DD-PBE0 on HSE06 geometries gives As substituting for N complexed with F substituting for N (As_N–F_N) in GaN (charge +1, spin 1/2, about C1 symmetry, nucleus: Ga with 4 N at 1.93 to 1.95 Å, 5.1 Å from the atom with the most spin) (remark: this charge is never the stable one; the isotropic part lacks core polarization) an isotropic hf interaction constant a of ⁶⁹Ga of 47.6 MHz and a Ga-69 dipolar hyperfine constant A_dip (A∥ = A_iso + 2A_dip) of 3.17 MHz.